## MgBeSe₂ [I4̄2d]
DD-RSH-CAM results
calculated maximum gap around the Fermi energy: 4.176 eV
calculated E_gap (HOMO-LUMO): 4.176 eV

## Co₅InAl₄(1 0 1) [P4/mmm], 11.1 Å film
r²SCAN results
density of electronic states g(E) within roughly 0.2 eV on either side of the Fermi level: 0.358 states/eV per atom
spin polarization ratio near the Fermi energy: 11.12 %
largest on-site spin moment: 1.935 μ_B